Calculated properties

1. S₂Te₂VW (P3m1, trigonal): rVV10 (remark: without LO-TO splitting) top optical phonon 369 cm⁻¹
2. Ca2SrBr6 (P-62m): vdW-DF2 (remark: without LO-TO splitting) top optical phonon 166 cm⁻¹